{"compound": "Si–H bond breaking by F⁻ attack on SiH₂(GeH₃)-H in water (cluster model for SiGe)", "system": "3 further explicit waters, etchant at 1 mol/L, associative path", "method": "r²SCAN-D4/SMD//B3LYP-D4", "remark": "this method missed its lab check; the change with temperature is unreliable", "decadic logarithm of the Eyring–Polanyi rate per bond in s⁻¹ at 80 °C with etchant at 1 mol dm⁻³": -3.2}
{"compound": "H₂F₃⁻-mediated Si–N bond breaking in the Si(NH₂)₂(OH)-NHSiH₃ cluster model of silicon nitride in water", "system": "3 further explicit waters, etchant at 1 mol/L, associative path", "method": "r²SCAN-D4/SMD//B3LYP-D4", "remark": "this method missed its lab check; the change with temperature is unreliable; probably overstates the barrier, as another protonated group would leave first; ωB97M-V's Si-N barriers are far below those from measured etch rates", "decadic logarithm of the Eyring–Polanyi rate per bond in s⁻¹ at 80 °C with etchant at 1 mol dm⁻³": 6.6}
{"compound": "the aqueous cleavage of the Si-O bond of Si(CH3)3-OSiH3 (a cluster model of a low-k organosilicate) by water (helped by HF)", "system": "3 further explicit waters, etchant at 1 mol/L, direct path with no adduct", "method": "LC-ωPBE-D3(BJ)/SMD//B3LYP-D4", "remark": "this method missed its lab check; the change with temperature is unreliable", "decadic logarithm of the Eyring–Polanyi rate per bond in s⁻¹ at 80 °C with etchant at 1 mol dm⁻³": -4.9}
{"compound": "aqueous cleavage of the B-O bond of B(OH)2-OSi(OH)3 (a cluster model of borosilicate glass) by NH2OH (by its O)", "system": "3 further explicit waters, etchant at 1 mol/L, associative path", "method": "PBE0-D3(BJ)/SMD//B3LYP-D4", "remark": "this method missed its lab check; the change with temperature is unreliable", "decadic logarithm of the Eyring–Polanyi rate per bond in s⁻¹ at 80 °C with etchant at 1 mol dm⁻³": 3.9}
{"compound": "Si–O scission by HF(aq) + H₃O⁺(aq) in borosilicate glass modeled as the Si(OH)₃–OB(OH)₂ cluster", "system": "3 further explicit waters, etchant at 1 mol/L, its parts already together, associative path", "method": "r²SCAN-D4/SMD//B3LYP-D4", "remark": "this method missed its lab check; the change with temperature is unreliable", "log10 of the Eyring rate constant per bond (s⁻¹) at 80 °C and 1 M preassociated etchant": 3.4}
{"compound": "the aqueous cleavage of the Ge-Sn bond of GeH3-SnH3 (a cluster model of GeSn) by HF2⁻", "system": "3 further explicit waters, etchant at 1 mol/L, direct path with no adduct", "method": "PBE0-D3(BJ)/SMD//B3LYP-D4", "remark": "this method missed its lab check; the change with temperature is unreliable", "decadic logarithm of the Eyring–Polanyi rate per bond in s⁻¹ at 80 °C with etchant at 1 mol dm⁻³": -7.8}
{"compound": "the aqueous cleavage of the Si-O bond of Si(NHSiH3)(OSiH3)(OH)-OSiH3 (a cluster model of silicon oxynitride) by F⁻", "system": "3 further explicit waters, etchant at 1 mol/L, associative path", "method": "PBE0-D3(BJ)/SMD//B3LYP-D4", "remark": "this method missed its lab check; the change with temperature is unreliable", "decadic logarithm of the Eyring–Polanyi rate per bond in s⁻¹ at 80 °C with etchant at 1 mol dm⁻³": 0.6}
{"compound": "Ti–N bond cleavage in Ti(OH)₃-NHTi(OH)₃ (a cluster model of an oxidized titanium nitride surface) by NH₃ in aqueous solution", "system": "3 further explicit waters, etchant at 1 mol/L, a path on which the metal first binds the new group", "method": "ωB97M-V/C-PCM//B3LYP-D4", "remark": "this method missed its lab check; the change with temperature is unreliable; the metal has fewer neighbors than in many solids, so may react far more easily than its film; the metal may hold too few waters; ωB97M-V's barriers on metals are below measured ones; forms with a further bridge, which can be much lower, were left out", "decadic logarithm of the Eyring–Polanyi rate per bond in s⁻¹ at 80 °C with etchant at 1 mol dm⁻³": 6.4}
{"compound": "Si-Ge bond oxidation by H₂O₂(aq) (SiGe under native oxide, cluster model Si(OSiH₃)(GeH₃)₂-GeH₃)", "system": "3 further explicit waters, etchant at 1 mol/L, multistep oxidation", "method": "r²SCAN-D4/SMD//B3LYP-D4", "remark": "this method missed its lab check; the change with temperature is unreliable; ωB97M-V's barriers for Ge and SiGe are far above those from measured etch rates", "decadic logarithm of the Eyring–Polanyi rate per bond in s⁻¹ at 80 °C with etchant at 1 mol dm⁻³": 0.6}
{"compound": "aqueous wet-etch step in which water, with help from NH₃, breaks the Si-F bond of the fluorinated SiO₂ model cluster Si(OSiH₃)₃-F", "system": "3 further explicit waters, etchant at 1 mol/L, associative path", "method": "LC-ωPBE-D3(BJ)/SMD//B3LYP-D4", "remark": "this method missed its lab check; the change with temperature is unreliable", "decadic logarithm of the Eyring–Polanyi rate per bond in s⁻¹ at 80 °C with etchant at 1 mol dm⁻³": 3.6}
{"compound": "Zr–O bond cleavage in Zr(OH)₃-OZr(OH)₃ (a cluster model of ZrO₂) by HF together with H₃O⁺ in aqueous solution", "system": "3 further explicit waters, etchant at 1 mol/L, its parts already together, a path on which the metal first binds the new group", "method": "LC-ωPBE-D3(BJ)/SMD//B3LYP-D4", "remark": "this method missed its lab check; the change with temperature is unreliable; the metal has fewer neighbors than in many solids, so may react far more easily than its film; the metal may hold too few waters; ωB97M-V's barriers on metals are below measured ones; forms with a further bridge, which can be much lower, were left out", "log10 of the Eyring rate constant per bond (s⁻¹) at 80 °C and 1 M preassociated etchant": 5.6}
{"compound": "the aqueous cleavage of the Si-O bond of Si(OSiH3)2(NH2)-OSiH3 (a cluster model of silicon oxynitride) by OH⁻", "system": "3 further explicit waters, etchant at 1 mol/L, associative path", "method": "LC-ωPBE-D3(BJ)/SMD//B3LYP-D4", "remark": "this method missed its lab check; the change with temperature is unreliable", "decadic logarithm of the Eyring–Polanyi rate per bond in s⁻¹ at 80 °C with etchant at 1 mol dm⁻³": 3.1}
{"compound": "aqueous cleavage of the Si-N bond of Si(NHSiH3)3-NH2 (a cluster model of silicon nitride) by water (helped by NH4⁺)", "system": "3 further explicit waters, etchant at 1 mol/L, associative path", "method": "PBE0-D3(BJ)/SMD//B3LYP-D4", "remark": "this method missed its lab check; the change with temperature is unreliable; the vibrations don't confirm a saddle; ωB97M-V's Si-N barriers are far below those from measured etch rates", "decadic logarithm of the Eyring–Polanyi rate per bond in s⁻¹ at 80 °C with etchant at 1 mol dm⁻³": 2.7}
{"compound": "the aqueous cleavage of the Si-Cl bond of SiCl(OH)2-Cl by OH⁻", "system": "3 further explicit waters, etchant at 1 mol/L, direct path with no adduct", "method": "r²SCAN-D4/SMD//B3LYP-D4", "remark": "this method missed its lab check; the change with temperature is unreliable", "decadic logarithm of the Eyring–Polanyi rate per bond in s⁻¹ at 80 °C with etchant at 1 mol dm⁻³": 5.0}
{"compound": "aqueous cleavage of the Si-C bond of SiF-CH2 at a corner of the cage Si4(CH2)6, whose other corners bear H (a cluster model of SiC) by F⁻", "system": "3 further explicit waters, etchant at 1 mol/L, associative path", "method": "LC-ωPBE-D3(BJ)/SMD//B3LYP-D4", "remark": "this method missed its lab check; the change with temperature is unreliable", "decadic logarithm of the Eyring–Polanyi rate per bond in s⁻¹ at 80 °C with etchant at 1 mol dm⁻³": -16.3}
{"compound": "OH⁻-induced splitting of In(OH)₂(H₂O)-NH₂ (InN model cluster) at its In–N bond under aqueous conditions", "system": "3 further explicit waters, etchant at 1 mol/L, hydrolysis", "method": "ωB97M-V/C-PCM//B3LYP-D4", "remark": "this method missed its lab check; the change with temperature is unreliable; the metal has fewer neighbors than in many solids, so may react far more easily than its film; the metal may hold too few waters; ωB97M-V's barriers on metals are below measured ones", "decadic logarithm of the Eyring–Polanyi rate per bond in s⁻¹ at 80 °C with etchant at 1 mol dm⁻³": 9.5}
{"compound": "water attack on cluster-modeled SiGe (Ge(OH)₂F-SiH₃) with Ge-Si bond rupture in aqueous solution", "system": "3 further explicit waters, in pure water, associative path", "method": "LC-ωPBE-D3(BJ)/SMD//B3LYP-D4", "remark": "this method missed its lab check; the change with temperature is unreliable; ωB97M-V's barriers for Ge and SiGe are far above those from measured etch rates", "log10 of the Eyring rate constant per bond (s⁻¹) in pure water at 80 °C": -17.3, "log10 of the Eyring rate constant per bond (s⁻¹) in pure water at 160 °C": -13.3}
{"compound": "OH⁻-induced splitting of Al(OH)₂(H₂O)-SbH₂ (AlSb model cluster) at its Al–Sb bond under aqueous conditions", "system": "3 further explicit waters, etchant at 1 mol/L, hydrolysis", "method": "r²SCAN-D4/SMD//B3LYP-D4", "remark": "this method missed its lab check; the change with temperature is unreliable; the metal has fewer neighbors than in many solids, so may react far more easily than its film; the metal may hold too few waters; ωB97M-V's barriers on metals are below measured ones", "decadic logarithm of the Eyring–Polanyi rate per bond in s⁻¹ at 80 °C with etchant at 1 mol dm⁻³": 12.0}
{"compound": "Al-F bond breaking in AlF₂(H₂O)₃-F (etchant: HF, solvent: water)", "system": "3 further explicit waters, etchant at 1 mol/L, a path on which the metal first binds the new group", "method": "LC-ωPBE-D3(BJ)/SMD//B3LYP-D4", "remark": "this method missed its lab check; the change with temperature is unreliable; ωB97M-V's barriers on metals are below measured ones", "decadic logarithm of the Eyring–Polanyi rate per bond in s⁻¹ at 80 °C with etchant at 1 mol dm⁻³": 7.4}
{"compound": "NH₃-mediated Sn–O bond scission in aqueous Sn(CH₃)(OH)₂-OSn(OH)₂CH₃ (a molecular model of a tin-oxo photoresist)", "system": "3 further explicit waters, etchant at 1 mol/L, a path on which the metal first binds the new group", "method": "ωB97M-V/C-PCM//B3LYP-D4", "remark": "this method missed its lab check; the change with temperature is unreliable; the metal has fewer neighbors than in many solids, so may react far more easily than its film; the metal may hold too few waters; ωB97M-V's barriers on metals are below measured ones; forms with a further bridge, which can be much lower, were left out", "decadic logarithm of the Eyring–Polanyi rate per bond in s⁻¹ at 80 °C with etchant at 1 mol dm⁻³": 8.3}
{"compound": "Si–N bond cleavage in Si(NH₂)₃-NHBH₂ (a cluster model of SiBN) by F⁻ in aqueous solution", "system": "3 further explicit waters, etchant at 1 mol/L, associative path", "method": "r²SCAN-D4/SMD//B3LYP-D4", "remark": "this method missed its lab check; the change with temperature is unreliable; ωB97M-V's Si-N barriers are far below those from measured etch rates", "decadic logarithm of the Eyring–Polanyi rate per bond in s⁻¹ at 80 °C with etchant at 1 mol dm⁻³": -3.6}
{"compound": "the aqueous oxidation of the Ga-Sb bond of Ga(OH)2(H2O)-SbH2 (a cluster model of GaSb) by H2O2", "system": "3 further explicit waters, etchant at 1 mol/L, multistep oxidation", "method": "LC-ωPBE-D3(BJ)/SMD//B3LYP-D4", "remark": "this method missed its lab check; the change with temperature is unreliable; B3LYP-D4 and ωB97M-V disagree, so the saddle may be misplaced; the metal has fewer neighbors than in many solids, so may react far more easily than its film; the metal may hold too few waters; ωB97M-V's barriers on metals are below measured ones", "decadic logarithm of the Eyring–Polanyi rate per bond in s⁻¹ at 80 °C with etchant at 1 mol dm⁻³": -8.3}
{"compound": "aqueous cleavage of the Si-Si bond of Si(SiH3)(PH2)(OH)-SiH3 (a cluster model of silicon with phosphorus) by HF", "system": "3 further explicit waters, etchant at 1 mol/L, associative path", "method": "LC-ωPBE-D3(BJ)/SMD//B3LYP-D4", "remark": "this method missed its lab check; the change with temperature is unreliable", "decadic logarithm of the Eyring–Polanyi rate per bond in s⁻¹ at 80 °C with etchant at 1 mol dm⁻³": -4.9}
{"compound": "the aqueous cleavage of the In-P bond of In(OH)2(H2O)-PH2 (a cluster model of InP) by water", "system": "3 further explicit waters, in pure water, hydrolysis", "method": "DLPNO-CCSD(T)/CBS//B3LYP-D4 plus ωB97M-V/SMD solvation", "remark": "this method missed its lab check; the change with temperature is unreliable; rough, as its top isn't a saddle; the metal has fewer neighbors than in many solids, so may react far more easily than its film; the metal may hold too few waters; ωB97M-V's barriers on metals are below measured ones", "log10 of the Eyring rate constant per bond (s⁻¹) in pure water at 80 °C": -3.1, "log10 of the Eyring rate constant per bond (s⁻¹) in pure water at 160 °C": -1.6}